DFT results

The complex formed by a Zn atom occupying an Al lattice site and an O atom occupying a N lattice site in w-AlN (charge +1, spin 1/2, about Cs symmetry, nucleus: N with 3 Al at 1.91 Å and 1 Zn at 2.13 Å, with the most spin) was studied in r²SCAN on HSE06 geometries, where its ¹⁴N NQCC equals 4.08 MHz and its net spin within the atom's Voronoi cell equals 0.413 electrons.